Calculated properties

## BaSr2CrF8 (P-1), (110) surface, 7.1 Å film
HISS results
calculated E_gap: 5.75 eV

## monoclinic ordered HfS0.25Se1.5Te0.25 (Cm, #8), neutral Hf vacancy (V_{Hf}) (next to 2 S, 2 Se and 2 Te), 36-atom supercell
r2SCAN+D3(BJ) results
average outward displacement of the defect's nearest neighbors: -0.025 Å
largest displacement of a host atom: 0.416 Å